First-principles data

PdSrTe in I4₁md, (110) surface plane, 14.1 Å film
functional: SCAN+rVV10
E_vac − E_VBM: 3.79 eV